DFT results

crystal & space group & lab value & functional & result \\
\hline
La$_{2}$Ni$_{3}$CuGe$_{4}$ & P-4m2 & - & r²SCAN & absorption of a small sphere in water (400 to 700 nm) 19 μm²/μm³; absorption of a small sphere in water (700 to 1350 nm) 7.9 μm²/μm³ \\
K$_{2}$MgMnCl$_{6}$ & R-3m & - & HSE06 & calculated band gap 5.3 eV \\
Ca$_{3}$Pd$_{3}$Tl$_{2}$Pb & Amm2 & - & r²SCAN & mean Bader basin volume (Ca) 14.1 Å³; mean Bader basin volume (Pd) 26.6 Å³; mean Bader basin volume (Tl) 28.5 Å³; mean Bader basin volume (Pb) 29.3 Å³ \\
ZrPtGa & P-62m & - & r²SCAN & electrons per atom (filled shells, Ga 4p) 2.4; band centre from the Fermi level (filled shells, Ga 4p) -3.37 eV \\
CrReO4 & C2/m & - & r2SCAN+U & net magnetic moment 0.0 μB per atom \\
BaCa$_{4}$Rh & C2/c & - & r²SCAN & states at the Fermi level per eV per atom of its element (Ba 5d) 1.16; states at the Fermi level per eV per atom of its element (Ca 3d) 0.39; states at the Fermi level per eV per atom of its element (Rh 4d) 0.12 \\
Na$_{3}$ZnIn$_{3}$Cl$_{8}$ & R-3m & - & r2SCAN+rVV10 shifted to the HSE06 gap & onset of direct absorption at 1 per μm 3.56 eV; calculated onset above band gap 0.50 eV; onset of direct absorption at 10 per μm 3.65 eV; direct absorption at 589 nm 0.00 per μm; efficiency of an ideal solar cell 0.5 μm thick by direct absorption 0.9 % \\
K$_{3}$Ce$_{3}$PuSe$_{8}$ & R-3m & - & r2SCAN+rVV10 & states at Fermi level with spin-orbit coupling 1.09 per eV per atom \\
Y$_{4}$CuSeS$_{2}$ & P2/m & - & r²SCAN & elastic constant (C44) 58.6 GPa; elastic constant (C55) 56.1 GPa; elastic constant (C66) 42.0 GPa; elastic constant (C15) -18.3 GPa; elastic constant (C25) 25.7 GPa; elastic constant (C35) -4.6 GPa \\
Na2Cu4S3 & C2/m & density = 4.45 g/cm³ (Ag4K2S3 type, single crystal, directly measured density) & r²SCAN & energy above hull 19 meV/atom; cohesive energy 3.58 eV/atom; density 4.48 g/cm³ \\
Ba$_{2}$Ag$_{3}$In$_{5}$ & P-4m2 & - & r²SCAN & field gradient Vzz (Ba) -3.61 ×10²¹ V/m²; field gradient's asymmetry (Ba) 0.29; quadrupole coupling size (Ba) 20.6 MHz; highest NQR line (Ba) 10.4 MHz \\
CaEuCu$_{2}$Sb$_{2}$ & P-3m1 & - & r²SCAN & electrons per atom (filled shells, Eu 5d) 1.6; electrons per atom (filled shells, Eu 4f) 6.9; band centre from the Fermi level (filled shells, Eu 4f) -0.32 eV; electrons per atom (filled shells, Cu 3d) 9.8; band centre from the Fermi level (filled shells, Cu 3d) -3.38 eV; electrons per atom (filled shells, Sb 5s) 1.6 \\
AgNpTiO6 & P-31c & - & r2SCAN shifted to the HSE06 gap + SOC & refractive index at long wavelengths 2.64; electronic permittivity 6.97; refractive index at 589 nm 2.69; birefringence at long wavelengths 0.306; birefringence at 589 nm 0.280; onset of direct absorption at 1 per μm 1.79 eV \\
Cu$_{2}$Sn & P4/nmm & - & r²SCAN & width of hyperbolic range 0.00 eV; mean interband ε2 from 800 to 2500 nm 31 \\
MnNpO$_{4}$ & Cmmm & - & r2SCAN+U & states at the Fermi level 0.16 per eV per atom \\
Ac6CmO12 & R-3 & - & r²SCAN & site moments (Cm) 4.73 μB \\
Ac2MnSnS6 & P21/c & - & r²SCAN & energy above hull 2 meV/atom; cohesive energy 4.79 eV/atom; density 5.73 g/cm³; formation energy with spin-orbit coupling -1.654 eV/atom \\
CaMg$_{4}$Ir & Pmma & - & r²SCAN & states at the Fermi level 0.49 per eV per atom \\
ScAgAl & P-62m & - & r²SCAN & interband ε2 (0.5 eV) 15; interband ε2 (0.75 eV) 44; interband ε2 (1 eV) 65; interband ε2 (1.25 eV) 34; interband ε2 (1.5 eV) 24; interband ε2 (2 eV) 22 \\
CoPtP & F-43m & - & r²SCAN & formation energy -0.4 eV per atom \\
Zr$_{3}$RuCu & Cmcm & - & r²SCAN & electrons per atom (filled shells, Zr 4d) 3.1; band centre from the Fermi level (filled shells, Zr 4d) -2.01 eV; electrons per atom (filled shells, Ru 4d) 7.4; band centre from the Fermi level (filled shells, Ru 4d) -2.63 eV; electrons per atom (filled shells, Cu 3d) 9.7; band centre from the Fermi level (filled shells, Cu 3d) -3.47 eV \\
LaZnGa$_{3}$ & I4mm & - & r²SCAN & states at the Fermi level 0.25 per eV per atom \\
Sr$_{2}$Pd$_{5}$Sn$_{4}$ & Fmmm & - & r²SCAN & colour CIELAB (L*) 73; colour CIELAB (a*) 3; colour CIELAB (b*) 4; colour CIELAB (C*) 5 \\
ordered TiI2.5Br0.5 & Amm2, #38 & - & r2SCAN+U+rVV10 & distance to the next valence band of its spin 0.14 eV \\